LDA gives Be4OsGe in F-43m a density of states within about 0.2 eV of the Fermi level of 0.177 states/eV per atom.

mBEEF predicts that Ni6SiGe in I4/mmm has a density of states within about 0.4 eV of the Fermi level of 0.604 states/eV per atom.

PBEsol predicts that BaHgPb in P63/mmc (remark: doubtful: it relaxed to a cell whose proportions differ from the given one's by over 8%; without LO-TO splitting) has a top optical phonon of 121 cm⁻¹.

HSE06 predicts that platinum difluoride (PtF2) in Pa-3 has a calculated band gap of 0.0 eV.

r2SCAN gives FeCoPt in P63/mmc (at p = 4.5 GPa) a net moment of 1.7 μB per atom.

TASK gives Ga7N3As4 in R3m a density of states within about 0.4 eV of the Fermi level of 0.045 states/eV per atom.

SevenNet-l3i5 (machine-learned potential) gives FeMnSe3 in Cmc21 a volume of 17 Å³ per atom.

PET-OMat-S (machine-learned potential) gives Hf4CuAl in P4/mmm an elastic constant C44 of 86.43 GPa, a Poisson's ratio (Hill average) of 0.310, a longitudinal speed of sound in a polycrystal of 3.881 km/s, a transverse speed of sound in a polycrystal of 2.035 km/s and an elastic Debye temperature of 251.8 K.

GFN1-xTB (tight binding) gives indium nitride (InN) in P42/mnm (biaxially strained by -1.5% in the (001) plane, cell otherwise fixed) an energy relative to the unstrained cell of 3.645 meV/atom and a mean in-plane stress, positive in tension of -2.212 GPa.

r2SCAN predicts that Co4Ge in C2/c (spin-restricted) has a volume of 11 Å³ per atom.

DD-r²SCANH gives C3ClN in P21/m (at p = 3 GPa) a calculated smallest direct gap of 5.811 eV.

PET-OMAD-S (machine-learned potential) predicts that RuAsSe in P21 has a shear modulus (Hill average) of 87.18 GPa, a Young's modulus (Hill average) of 216.3 GPa, a Poisson's ratio (Hill average) of 0.240, a longitudinal speed of sound in a polycrystal of 5.602 km/s, a transverse speed of sound in a polycrystal of 3.274 km/s and an elastic Debye temperature of 417.5 K.

GLLB-SC predicts that MgZn5Se6 in P-62m has a hole mass (harmonic mean over directions) of 0.258 m_e.

mBEEF predicts that Hf2ZrVO8 in P-42m has a reflectance at 589 nm of 17.94 %, a refractive index at 589 nm of 2.470, an extinction coefficient at 589 nm of 0.011, a refractive index at 193 nm of 2.428 and an extinction coefficient at 193 nm of 1.118.

rev-vdW-DF2 predicts that Pd3ZrSSe4 in P3m1 has a density of states within about 0.2 eV of the Fermi level of 0.625 states/eV per atom.

r2SCAN predicts that Ruddlesden-Popper strontium orthostannate in I4/mmm (at p = 6 GPa) has a mean electron mass of 0.37 electron masses.

PBEsol gives MoWO6 in P4mm (remark: doubtful: the cells may differ in a second way, such as a distortion that only some of them made, so their differences needn't come from the stated change) a calculated band gap of 0.1 eV.

r2SCAN gives MgCd3Ga5 in Fmm2 (+3.6% shear strain between [100] and [001]) a density of states within about 0.2 eV of the Fermi level of 0.347 states/eV per atom, an energy relative to the unstrained cell of 0.883 meV/atom and a shear stress of 0.422 GPa.

SCAN+rVV10 predicts that ordered Mg0.5Zn1.5PbTe3 in Pmm2 (constrained to the MgCd2Zn3Te6 lattice) has a calculated smallest direct gap of 0.974 eV.

HSE06 gives Y2CoPt in P4/mmm (on the lattice of Y2CoNi) a transverse speed of sound in a polycrystal of 2.399 km/s and an elastic Debye temperature of 291.8 K.

B3LYP gives C4H5NO4S in P-1 ((001) plane strained biaxially by +1.5%) a calculated band gap of 5.3 eV.

PBEsol predicts that Ta4NbV3Fe4 in P2/m has a lowest optical phonon at the zone centre (negative if imaginary) of 82.66 cm⁻¹.

LDA predicts that Ba2SnIn in Cm (ε_[100] = -4.5%, uniaxial) has a density of states within about 0.2 eV of the Fermi level of 0.705 states/eV per atom and a mean Fermi velocity of 3.489 10⁵ m/s.

r²SCAN+D3(BJ) predicts that Cu3Nb2S8 in P-3m1 (constrained to the Pd3Nb2S8 lattice) has a largest spin moment on one atom of 0.343 μB.